Computed values

crystal & space group & system & method & result \\
\hline
Ge$_{2}$VBr$_{6}$ & C2/m, no. 12 & - & r2SCAN+U+rVV10 & in-plane electron mass 0.45 m_0; density of states effective mass for electrons 0.76 m_0; N$_{c}$ at 300 K 1.7e+19 cm^-3; energy offset of the next same-spin conduction band 0.25 eV; ΔE from CBM to opposite-spin CBM 0.03 eV; valence-band hole effective mass 1.5 m_0 \\
SrAg2AlS4 & I222 & - & r2SCAN & hyperbolic bandwidth 0.00 eV; mean imaginary part of the interband dielectric function from 800 to 2500 nm 5.6 \\
RaSeF & C2/m, no. 12 & - & HSE06 & computed minimum vertical gap between the valence and conduction bands 2.90 eV; computed E$_{g}$ (with SOC) 2.71 eV; computed E$_{g}$^dir (with SOC) 2.87 eV \\
La2Ni3GaGe4 & P-4m2 & - & r2SCAN & lanthanum electric field gradient (V$_{zz}$) 5.10 ×10²¹ V/m²; lanthanum electric field gradient (EFG) asymmetry parameter 0.84; La quadrupolar coupling magnitude 25.4 MHz; La NQR frequency ν$_{NQR}$ (highest line) 5.03 MHz; gallium electric field gradient (V$_{zz}$) -4.52 ×10²¹ V/m²; gallium electric field gradient (EFG) asymmetry parameter 0.00 \\
O$_{2}$PbF$_{5}$ & P$\bar{1}$, no. 2 & - & r2SCAN+rVV10 shifted to the HSE06 gap & refractive index n (λ → ∞) 1.72; high-frequency relative permittivity 2.97; index of refraction at 589 nm 1.82; birefringence in the long-wavelength limit 0.462; birefringence (λ = 589 nm) 0.614; Abbe value 8.2 \\
Ti$_{5}$Sr$_{5}$O$_{13}$ & P$\bar{1}$, no. 2 & - & r2SCAN+U & n(Ti 3d) per atom summed over filled states 2.1; DOS-weighted average of E − E$_{VBM}$ over occupied Ti 3d states -4.88 eV; n(O 2p) per atom summed over filled states 5.1; DOS-weighted average of E − E$_{VBM}$ over occupied O 2p states -5.14 eV \\
ThCdBr$_{6}$ & R$\bar{3}$, no. 148 & - & r2SCAN+rVV10 shifted to the HSE06 gap & refractive index n (λ → ∞) 2.00; high-frequency relative permittivity 4.01; index of refraction at 589 nm 2.07; birefringence in the long-wavelength limit 0.002; birefringence (λ = 589 nm) 0.004; Abbe value 21 \\
Sn$_{2}$IrLa & Immm, no. 71 & 119Sn Mössbauer spectrum & r2SCAN & ⟨δ⟩ relative to CaSnO$_{3}$ or SnO$_{2}$ 1.84 mm/s \\
InPt$_{6}$W & P4/mmm, no. 123 & - & r2SCAN & Re(ε) at 633 nm 12; imaginary dielectric function ε$_{2}$(633 nm) 39 \\
C$_{32}$H$_{30}$N$_{4}$O$_{10}$ & P$\bar{1}$, no. 2 & - & r2SCAN+rVV10 & E_above_hull 170 meV atom⁻¹; atomization energy per atom 5.12 eV atom⁻¹; crystallographic density D$_{x}$ 1.50 g cm⁻³ \\
Rb$_{3}$Cs$_{2}$IO$_{6}$ & C2/m, no. 12 & - & r2SCAN & ⟨V$_{Bader}$⟩(Cs) 33.4 Å³; ⟨V$_{Bader}$⟩(Rb) 25.5 Å³; ⟨V$_{Bader}$⟩(I) 8.9 Å³; ⟨V$_{Bader}$⟩(O) 15.9 Å³ \\
YbAtF & P4/nmm, no. 129 & - & r2SCAN+rVV10 & average volume per atom 25.3 Å^3/atom \\